First-principles data

1. regular Al-O bond near the interface of Al2O3 on Ga-terminated GaAs(001), 1.2 Å into the amorphous Al2O3 from interface 1, the upper cation-terminated (001) face of GaAs against Al2O3, total charge 0, reaction: Al-O + HF → Al-F + H-O: RPBE (remark: one path at one site in one model; the bonds that change differ from those named; may include a change elsewhere in the stack; the start is hardly a minimum; not checked against measurements) energy of the initial state relative to the neutral site alone and HF in the gas 1.35 eV
2. α-quartz silica (space group P3₂21), substitutional tellurium impurity at the oxygen site (Te(O)), total magnetization (μB): 2 for q = +2, 1 for q = +1, metastable minimum for q = +2: DD-r2SCAN (remark: the carrier changes its orbital on the way; one vibration describes it poorly; such barriers missed their lab check, and real ones can be far lower) classical capture barrier from the configuration-coordinate curves (hole capture at charge +1) 0.35 eV, Marcus capture barrier (hole capture at charge +1) 0.22 eV
3. titanium disilicide (space group Fddd), (113) slab, outer planes as cut: Si/Si/Si/Ti at depths of 0.0/0.2/0.8/1.0 Å, axes: 4.8 × 8.3 × 8.5 Å: RPBE//rev-vdW-DF2 (remark: not checked against measurements) surface energy (at mid-range chemical potentials) 1.6 J/m²
4. the gas-phase dissociative ionization e⁻ + TiF2(NH2) → TiF(NH2) + F⁺ + 2 e⁻: PBE0-D3(BJ)//ωB97X-D3(BJ) (remark: not checked against measurements) thermochemical threshold energy at 0 K 23.80 eV